At the rVV10 level, a sheet of GaAlSeS (#164) (1 layer) (remark: doubtful) shows an electron affinity of 3.6 eV.
At the r2SCAN meta-GGA level, a (010) film of SrSn2Se3 (about 11 Å thick (on the ordered crystal's own axes), with Te for the outermost Se) (remark: doubtful: this method may have relaxed the cell to another structure than the given one) shows an electron affinity of 3.7 eV.
According to r2SCAN meta-GGA, Nb3Mo4 (#148) has an a of 12.00 angstrom and a cell length c of 5.563 angstrom.
At the DFT (PBEsol) level, a neutral Nb interstitial in Nb4NiInC2 (P-6m2) (32-atom cell) shows an electronic DOS in a window of about ±0.4 eV centered on the Fermi energy of 0.536 states/eV per atom.
At the SCAN level, a neutral aluminum antisite on the gallium site (Al_Ga) (site 1 of 2) in Ga3AlN4 (#121) (32-atom cell) shows a computed largest eigenvalue gap in the neighborhood of the Fermi level of 2.807 eV and a computed HOMO-LUMO gap of 2.807 eV. Experiment gives Al0.25Ga0.75N (alloy) an optical gap of 4.2 eV (film, nanostructure, 10 K, approximate absorption edge, waveguide layer in GaN quantum dot heterostructure, photoluminescence excitation).
According to DFT (PBEsol), a (110)-oriented ZrSnTe4 surface (#74) (11.2 Å film) (remark: doubtful: the gap is so narrow that the bands may be crossed or inverted) has a computed energy gap of 0.1 eV.
At the GFN1-xTB (tight binding) level, sulfur on the selenium site (S_Se) (site 1 of 2) in 3R-NbSe2 (#160) (1 in 32) (remark: doubtful: it relaxed to a cell whose proportions differ from the given one's by over 8%) shows an electronic DOS in a window of about ±0.4 eV centered on the Fermi energy of 1.074 states/eV per atom.
According to PET-MAD-S 1.6 (machine-learned potential), Zr6C5 (#12) has an atomic volume of 14 Å^3/atom.
According to MACE-MPA-0 (machine-learned potential), Hf2Co3Ge (#194) has a B_0 of 178 GPa.
According to DFT-LDA, gold on the copper site (Au_Cu) in HfCu4Al (#216) (1 in 16) (remark: doubtful: it includes the strain energy of another functional's geometry) has a substitutional energy of 0.0 eV.
According to WC, a (110)-oriented L21 HfNi2Al surface (10.6 Å film) has an E_vac − E_F of 3.8 eV.
According to rSCAN, a neutral missing nitrogen atom (v_N) (3-fold site) in AlB4N5 (#82) (30-atom cell, from the pure elements) (remark: doubtful: it includes the strain energy of another functional's geometry) has a formation energy of 5.9 eV.
According to r2SCAN meta-GGA, a neutral missing calcium atom (v_Ca) (12-fold site) in Ca4Cu (#221) (40-atom cell, Cu-rich) has a formation energy of 0.8 eV.
At the r2SCAN meta-GGA level, C substituting for Ge in thortveitite-type Sc2Ge2O7 (C2/m) (1 in 6) shows a substitutional energy of 3.2 eV.
At the r2SCAN+rVV10 level, delafossite AgAlO2 (#166) shows a median photon energy hν for optical transitions of 5.335 eV.
According to HISS, a (100)-oriented Rb2NiCl5 surface (#107) (14.1 Å film) has a magnetic moment of 0.1 μB/atom.